First-principles data

When ZnAl2GeN4 (space group I-42m) is calculated with derived from r²SCAN and from AFQMC on cohesion (with the RPA's size correction), the AFQMC cohesive energy density is 0.4585 eV/Å³.